cubic GdCu₂In(110) slab (Fm-3m, no. 225), 9.3 Å film; DFT (LDA); net magnetic moment μ 1.78 Bohr magnetons per atom
monoclinic BaTiF₅ (C2/c, no. 15), neutral fluorine vacancy (site 1 of 3), 42-atom cell; r2SCAN+D3(BJ); calculated widest DOS gap near the Fermi level EF 4.826 eV; calculated energy gap between occupied and unoccupied states 0.885 eV